DFT results

At the RPBE//rev-vdW-DF2 level, BI3 adsorbed on Mo(111) (remark: the same calculation in rev-vdW-DF2 missed its lab check on binding energies) shows a harmonic free energy of adsorption at 10 Pa (200 °C) of 0.25 eV, a harmonic free energy of adsorption at 10 Pa (300 °C) of 0.49 eV and a harmonic free energy of adsorption at 10 Pa (400 °C) of 0.72 eV.

At the RPBE//rev-vdW-DF2 level, the 1,3-c-C6H8 adsorbate on Ir(111) (chd: 1,3-cyclohexadiene) (remark: the same calculation in rev-vdW-DF2 missed its lab check on binding energies) shows a harmonic free energy of adsorption at 10 Pa (200 °C) of 0.61 eV, a harmonic free energy of adsorption at 10 Pa (300 °C) of 0.91 eV and a harmonic free energy of adsorption at 10 Pa (400 °C) of 1.20 eV.

At the r2SCAN+rVV10//rev-vdW-DF2 level, MoO₂Cl/MoSi₂(110) (tetragonal phase, Mo/Si-terminated) (remark: the same calculation in rev-vdW-DF2 missed its lab check on binding energies) shows a harmonic free energy of adsorption at 10 Pa (200 °C) of -3.11 eV, a harmonic free energy of adsorption at 10 Pa (300 °C) of -2.81 eV and a harmonic free energy of adsorption at 10 Pa (400 °C) of -2.52 eV.

At the optB88-vdW//rev-vdW-DF2 level, C₂H₆ on the (101̄1) surface of ruthenium (remark: the same calculation in rev-vdW-DF2 missed its lab check on binding energies) shows a harmonic free energy of adsorption at 10 Pa (200 °C) of 0.60 eV, a harmonic free energy of adsorption at 10 Pa (300 °C) of 0.80 eV and a harmonic free energy of adsorption at 10 Pa (400 °C) of 1.00 eV.

According to optB88-vdW//rev-vdW-DF2, cyclo[CH(CH₂CH₃)CH₂CH₂CH₂CH₂]* on Rh(111) (remark: the same calculation in rev-vdW-DF2 missed its lab check on binding energies) has a harmonic free energy of adsorption at 10 Pa (200 °C) of 0.20 eV, a harmonic free energy of adsorption at 10 Pa (300 °C) of 0.46 eV and a harmonic free energy of adsorption at 10 Pa (400 °C) of 0.72 eV.

At the rev-vdW-DF2 level, adsorbed TiF₄ on Si-terminated C54-TiSi₂(111) (remark: this method missed its lab check on binding energies) shows a harmonic free energy of adsorption at 10 Pa (200 °C) of 0.86 eV, a harmonic free energy of adsorption at 10 Pa (300 °C) of 1.08 eV and a harmonic free energy of adsorption at 10 Pa (400 °C) of 1.28 eV.